CoSi [Fm-3m, cubic] by GFN1-xTB (tight binding) → energy relative to the P213 structure 138.4 meV/atom